Simulation summary

crystal & space group & case & method & WF [eV] \\
\hline
NbP(110) surface & #109 & film thickness 8.2 Å & WC & 3.99 \\
Mg3Cd & Pm-3m & (111) surface, 10.2 Å film & PBEsol & 3.95 \\